First-principles data

AlCl3 on hydroxylated wz-ZnO(0001) with 5.6 nm⁻² bridging OH, coverage 0.92 per nm², reacted: split into AlCl2 (on O and Zn) and Cl (on Zn), 1 Al-Cl bond opened by rev-vdW-DF2//r²SCAN+rVV10 (remark: not checked against measurements; the slab has an unscreened polarization field; counts from the monomer, though the vapour can be largely dimers; other products may be lower) → reactive adsorption energy from the gas (negative if exothermic) -4.56 eV
SiH3Cl adsorbed on bare Cu(111), coverage 1.14 per nm², reacted: split into SiH2Cl (on Cu) and H (on Cu), 1 Si-H bond opened by rev-vdW-DF2 (remark: the same calculation in r2SCAN+rVV10 missed its lab check; other products may be lower) → reactive adsorption energy from the gas (negative if exothermic) -0.83 eV
AlMe3 adsorbed on α-quartz SiO2(0001) with 9.7 F per nm², coverage 0.70 per nm², reacted: split into AlC2H6F (with F from the surface, on F) and CH3 (on Si), 1 Al-C bond opened by rev-vdW-DF2//r²SCAN+rVV10 (remark: not checked against measurements; counts from the monomer, though the vapour can be largely dimers; other products may be lower) → reactive adsorption energy from the gas (negative if exothermic) -1.27 eV
HCl adsorbed on the clean, buckled-dimer Ge(100)-p(2×2) surface, coverage 0.78 per nm², reacted: split into Cl (on Ge) and H (on Ge), 1 Cl-H bond opened by rev-vdW-DF2//r²SCAN+rVV10 (remark: the same calculation in r2SCAN+rVV10 missed its lab check; other products may be lower) → reactive adsorption energy from the gas (negative if exothermic) -1.60 eV
dicobalt hexacarbonyl tert-butylacetylene adsorbed on Ru(0001), with a quarter layer of O in hcp hollows (2×2), coverage 0.57 per nm², reacted: split into Co2C12H9O6 (on O and Ru) and H (on Ru), 1 C-H bond opened by rev-vdW-DF2 (remark: not checked against measurements; other products may be lower) → reactive adsorption energy from the gas (negative if exothermic) -4.15 eV
atomic O adsorbed on fluorinated α-Al2O3(0001), with 15.3 bridging F per nm², coverage 0.73 per nm², reacted: OF (with F from the surface, on Al) by HSE06-D3//r²SCAN+rVV10 (remark: not checked against measurements; other products may be lower) → reactive adsorption energy from the gas (negative if exothermic) -0.05 eV
ZnEt2 adsorbed on bare Ti(0001), coverage 0.84 per nm², reacted: split into ZnC2H5 (on Ti), C2H2 (on Ti) and 3 × H (on Ti), 1 Zn-C and 3 C-H bonds opened by r²SCAN+rVV10 (remark: this method missed its lab check; the slab's magnetism is unchecked; the slab's magnetism is probably much exaggerated; other products may be lower) → reactive adsorption energy from the gas (negative if exothermic) -5.21 eV
trifluoroacetylacetone (enol) adsorbed on hydroxylated monoclinic ZrO2(-111), with 4.5 bridging OH per nm², coverage 0.75 per nm², reacted: split into C5H4O2F3 (on Zr) and H (on O), 1 O-H bond opened by rev-vdW-DF2//r²SCAN+rVV10 (remark: not checked against measurements; other products may be lower) → reactive adsorption energy from the gas (negative if exothermic) -1.51 eV
AlHMe2 adsorbed on Si(100)-(2×1), with one H on each dimer atom, coverage 0.85 per nm², reacted: 1 of its H on 1 Si, its Al on 1 Si, inserted into a surface bond, and in the surface 1 Si-Si bond opened by ωB97M-V//r²SCAN+rVV10 (remark: not checked against measurements; counts from the monomer, though the vapour can be largely dimers; other products may be lower) → reactive adsorption energy from the gas (negative if exothermic) -0.83 eV
chlorotrimethylsilane on the bare MgO(100) surface, coverage 0.71 per nm², reacted: split into SiC3H9 (on O) and Cl (on Mg), 1 Si-Cl bond opened by ωB97M-V//r²SCAN+rVV10 (remark: not checked against measurements; other products may be lower) → reactive adsorption energy from the gas (negative if exothermic) -1.02 eV
HCl on the bare (110) surface of rutile TiO2, coverage 0.87 per nm², reacted: split into Cl (on Ti) and H (on O), 1 Cl-H bond opened by HSE06-D3//r²SCAN+rVV10 (remark: not checked against measurements; depends on the slab's thickness) → reactive adsorption energy from the gas (negative if exothermic) -1.61 eV
XeF2 adsorbed on fluorinated monoclinic HfO2(001), with 7.6 bridging F per nm², coverage 0.95 per nm², reacted: split into Xe (unbound) and 2 × F (on Hf), 2 Xe-F bonds opened by r²SCAN+rVV10 (remark: not checked against measurements; one of several forms of this termination; the surface is metastable, as it has a lower form; other products may be lower) → reactive adsorption energy from the gas (negative if exothermic) -1.63 eV
chlorotrimethylsilane on the bare Cu2O(111) surface, coverage 0.81 per nm², reacted: split into SiC3H9 (on Cu and O) and Cl (on Cu), 1 Si-Cl bond opened by ωB97M-V//r²SCAN+rVV10 (remark: not checked against measurements; other products may be lower) → reactive adsorption energy from the gas (negative if exothermic) -2.28 eV
EtSH adsorbed on bare β-Mo2N(001), coverage 0.69 per nm², reacted: split into C2H5S (on Mo) and H (on Mo), 1 S-H bond opened by r²SCAN+rVV10 (remark: this method missed its lab check; the surface is metastable, as it has a lower form; other products may be lower) → reactive adsorption energy from the gas (negative if exothermic) -2.96 eV
HNMe2 adsorbed on TiN(111), with a full layer of O in the places of the next N, and H on one O in three, coverage 1.08 per nm², reacted: C2H8N (with H from the surface, unbound) by vdW-DF2 (remark: not checked against measurements; an idealized termination; other products may be lower) → reactive adsorption energy from the gas (negative if exothermic) -0.94 eV
AlEt3 adsorbed on Si0.5Ge0.5(100), with OH on each dimer's Si and H on its Ge, on alternate sides of the row, coverage 0.82 per nm², reacted: split into AlC4H11O (with OH from the surface, unbound) and C2H5 (on Si), 1 Al-C bond opened by RPBE-D3//r²SCAN+rVV10 (remark: not checked against measurements; one random arrangement of the alloy; counts from the monomer, though the vapour can be largely dimers; other products may be lower) → reactive adsorption energy from the gas (negative if exothermic) -1.53 eV
BCl3 adsorbed on the bare (111) facet of Rh, coverage 1.01 per nm², reacted: split into BCl2 (on Rh) and Cl (on Rh), 1 B-Cl bond opened by rev-vdW-DF2 (remark: the same calculation in r2SCAN+rVV10 missed its lab check; other products may be lower) → reactive adsorption energy from the gas (negative if exothermic) -2.21 eV
Ta(NMe2)5 adsorbed on bare β-Ga2O3(010), coverage 0.73 per nm², reacted: split into TaC8H24N4 (on Ga and O) and C2H6N (on Ga), 1 Ta-N bond opened by r²SCAN+rVV10 (remark: not checked against measurements; the surface is metastable, as it has a lower form; other products may be lower) → reactive adsorption energy from the gas (negative if exothermic) -5.59 eV
adsorption of HBr on bare hexagonal La2O3(0001), coverage 0.83 per nm², reacted: split into Br (on La) and H (on O), 1 Br-H bond opened by RPBE-D3//r²SCAN+rVV10 (remark: not checked against measurements; other products may be lower) → reactive adsorption energy from the gas (negative if exothermic) -1.79 eV
GaEt3 adsorbed on hydroxylated rutile SnO2(110), with 4.7 terminal OH and 4.7 bridging OH per nm², coverage 0.78 per nm², reacted: split into GaC4H10 (on O) and C2H5 (on O), 1 Ga-C bond opened by RPBE-D3//r²SCAN+rVV10 (remark: not checked against measurements; electrons probably enter the slab's conduction band, so it's sensitive to the cell and method; depends on the slab's thickness; other products may be lower) → reactive adsorption energy from the gas (negative if exothermic) -1.67 eV
HfCp(NMe2)3 adsorbed on β-Si3N4(0001) with 6.0 OH and 6.0 NH per nm², coverage 0.67 per nm², reacted: HfC11H24N3 (with H from the surface, on O) by ωB97M-V//r²SCAN+rVV10 (remark: not checked against measurements; the surface is metastable, as it has a lower form; other products may be lower) → reactive adsorption energy from the gas (negative if exothermic) -1.67 eV
NO adsorbed on bare NiSi(010), in the setting Pnma, whose b is the shortest axis, coverage 0.89 per nm², reacted: split into N (on Ni and Si) and O (on Si), 1 N-O bond opened by rev-vdW-DF2 (remark: not checked against measurements; the thin slab distorts; the surface is metastable, as it has a lower form; other products may be lower) → reactive adsorption energy from the gas (negative if exothermic) -5.74 eV
GaN(0001) with OH on three of every four top Ga atoms and H2O on the fourth, with adsorbed CF2, coverage 0.95 per nm², reacted: CHF2 (with H from the surface, on O) by RPBE-D3//r²SCAN+rVV10 (remark: not checked against measurements; the slab has an unscreened polarization field; the surface is metastable, as it has a lower form; other products may be lower) → reactive adsorption energy from the gas (negative if exothermic) -2.60 eV
NF3 adsorbed on the Ir(111)(2×2)-O surface with O in fcc hollows at 1/4 ML, coverage 0.98 per nm², reacted: split into NO (with O from the surface, unbound) and 3 × F (on Ir), 3 F-N bonds opened by vdW-DF2 (remark: not checked against measurements; other products may be lower) → reactive adsorption energy from the gas (negative if exothermic) -3.91 eV
SiH4 on Mo(110) precovered with 0.5 ML O in threefold hollow sites, (2×1) cell, coverage 0.89 per nm², reacted: split into SiH3 (on O) and H (on Mo), 1 Si-H bond opened by RPBE (remark: not checked against measurements; other products may be lower) → reactive adsorption energy from the gas (negative if exothermic) -0.51 eV
HCl adsorbed on bare θ-TaN(0001), ending in Ta, coverage 1.12 per nm², reacted: split into Cl (on Ta) and H (on Ta), 1 Cl-H bond opened by r²SCAN+rVV10 (remark: this method missed its lab check; the surface is metastable, as it has a lower form; other products may be lower) → reactive adsorption energy from the gas (negative if exothermic) -4.49 eV
TiBr4 adsorbed on the bare (110) facet of W, coverage 0.88 per nm², reacted: split into TiBr2 (on W) and 2 × Br (on W), 2 Br-Ti bonds opened by rev-vdW-DF2 (remark: the same calculation in r2SCAN+rVV10 missed its lab check; other products may be lower) → reactive adsorption energy from the gas (negative if exothermic) -4.25 eV
HBr adsorbed on fluorinated bixbyite In2O3(111) with 3.4 bridging F per nm², coverage 0.56 per nm², reacted: split into Br (on In) and H (on O), 1 Br-H bond opened by ωB97M-V//r²SCAN+rVV10 (remark: not checked against measurements; other products may be lower) → reactive adsorption energy from the gas (negative if exothermic) -2.01 eV
SnCl4 adsorbed on bare RuAl(110), coverage 1.00 per nm², reacted: split into SnCl2 (on Ru) and 2 × Cl (on Al and Ru), 2 Sn-Cl bonds opened by r²SCAN+rVV10 (remark: this method missed its lab check; other products may be lower) → reactive adsorption energy from the gas (negative if exothermic) -4.70 eV
GaCl3 adsorbed on bare C54-TiSi2(001), coverage 0.64 per nm², reacted: split into Ga (on Si) and 3 × Cl (on Ti), 3 Ga-Cl bonds opened by rev-vdW-DF2 (remark: not checked against measurements; the thin slab distorts; counts from the monomer, though the vapour can be largely dimers; the surface is metastable, as it has a lower form; other products may be lower) → reactive adsorption energy from the gas (negative if exothermic) -4.46 eV
B2H6 on unpassivated CoSi2(111), Si-Co-Si trilayer-terminated, coverage 0.91 per nm², reacted: split into B2H5 (on Co and Si) and H (on Co), 1 B-H bond opened by rev-vdW-DF2 (remark: not checked against measurements; other products may be lower) → reactive adsorption energy from the gas (negative if exothermic) -0.92 eV
SiHCl3 adsorbed on the bare (0001) facet of Co, coverage 1.19 per nm², reacted: split into SiCl2 (on Co), H (on Co) and Cl (on Co), 1 Si-H and 1 Si-Cl bonds opened by rev-vdW-DF2 (remark: the same calculation in r2SCAN+rVV10 missed its lab check; other products may be lower) → reactive adsorption energy from the gas (negative if exothermic) -2.38 eV